## Sr2CaUO6 (P21/c)
r2SCAN shifted to the HSE06 gap results
zero-frequency electronic refractive index: 1.91
high-frequency dielectric constant: 3.66
n at 589 nm: 1.95
long-wavelength Δn: 0.018
birefringence at a wavelength of 589 nm: 0.019
Abbe number: 36

## tetragonal F8Fr3W (I-42m, tetragonal)
r2SCAN+U shifted to the HSE06 gap results
zero-frequency electronic refractive index: 1.64
high-frequency dielectric constant: 2.68
n at 589 nm: 1.66
long-wavelength Δn: 0.016
birefringence at a wavelength of 589 nm: 0.017
Abbe number: 56

## triclinic Cl10Gd6Ni (P-1, triclinic)
r2SCAN+rVV10 shifted to the HSE06 gap results
zero-frequency electronic refractive index: 2.65
high-frequency dielectric constant: 7.01
n at 589 nm: 1.36
long-wavelength Δn: 0.238
birefringence at a wavelength of 589 nm: 0.322
absorption threshold for vertical transitions at α = 1 μm⁻¹: 1.04 eV

## monoclinic F3Nb2O2 (C2/c, monoclinic)
r2SCAN shifted to the HSE06 gap results
zero-frequency electronic refractive index: 2.56
high-frequency dielectric constant: 6.54
n at 589 nm: 2.45
long-wavelength Δn: 0.442
birefringence at a wavelength of 589 nm: 1.652
absorption threshold for vertical transitions at α = 1 μm⁻¹: 1.42 eV

## monoclinic Ba2Cs3NpO6 (C2/m, monoclinic)
r2SCAN shifted to the HSE06 gap results
zero-frequency electronic refractive index: 1.88
high-frequency dielectric constant: 3.54
n at 589 nm: 1.92
long-wavelength Δn: 0.039
birefringence at a wavelength of 589 nm: 0.041
absorption threshold for vertical transitions at α = 1 μm⁻¹: 2.75 eV

## Cu3Ni(OH)6Cl2 (R-3m)
r2SCAN+U shifted to the HSE06 gap results
zero-frequency electronic refractive index: 1.80
high-frequency dielectric constant: 3.24
n at 589 nm: 1.84
long-wavelength Δn: 0.079
birefringence at a wavelength of 589 nm: 0.101
Abbe number: 27

## Sr(N3)Br (P21/m)
r2SCAN shifted to the HSE06 gap results
zero-frequency electronic refractive index: 1.90
high-frequency dielectric constant: 3.61
n at 589 nm: 1.94
long-wavelength Δn: 0.556
birefringence at a wavelength of 589 nm: 0.611
Abbe number: 29

## monoclinic NaO5PaTi (C2/c, monoclinic)
r2SCAN shifted to the HSE06 gap results
zero-frequency electronic refractive index: 1.85
high-frequency dielectric constant: 3.41
n at 589 nm: 1.88
long-wavelength Δn: 0.031
birefringence at a wavelength of 589 nm: 0.033
Abbe number: 34